DFT results

crystal; symmetry; system; functional; result
Pd6FeMn(001) slab; P4/mmm; -; RPA, on RPBE's structures; E_ads(H) from the RPA -0.45 eV
Al15Ga32SbO72; P3; -; hybrid DFT (HSE06); theoretical band gap in the presence of spin-orbit coupling 2.61 eV
Hf4CN3(01-18) slab; R-3m; -; DFT (r2SCAN); E_ads(O) from r2SCAN -1.59 eV
PdAu3; I4/mmm; -; DFT (r2SCAN); net magnetic moment μ 0.00 μB per atom
InCdPS; R3m; start: r²SCAN; G0W0@r2SCAN; "G0W0-corrected r2SCAN minimum direct band gap 1.64 eV; difference between the direct and fundamental band gaps (G0W0 from r2SCAN) 0.00 eV"
Ag2Ba2Te3; C2/m; -; DFT (r2SCAN); "D_calc 6.11 g/cm³; E_hull (compound itself excluded from the hull) 33 meV/atom; crystal binding energy relative to isolated atoms 3.61 eV atom⁻¹"
ZrSc2N; Immm; V_N (q = 0), nitrogen-rich environment; DFT (r2SCAN); formation energy 4.51 eV
Ti5Si2C3; R-3m; isolated S solute atom; DFT (r2SCAN); "heat of solution of sulfur on the carbon sublattice -0.68 eV; heat of solution of sulfur on the carbon sublattice at the solubility limit 1.97 eV; ΔV per S-for-C substitution 8.2 Å^3"
maricite-type VMnAgO4; -; -; r2SCAN+U; "D_calc 5.26 g/cm³; E_hull (compound itself excluded from the hull) 11 meV/atom"
Rh3HfGe2; P63/mmc; -; DFT (r2SCAN); net magnetic moment μ 0.00 μB per atom
Ca6Co3RhO12; R-3; -; r2SCAN+U; atomic volume 11.6 A^3/atom
VZn2N3; Cmc21; -; DFT (r2SCAN); "D_calc 5.39 g/cm³; E_hull (compound itself excluded from the hull) -126 meV/atom; crystal binding energy relative to isolated atoms 4.24 eV atom⁻¹"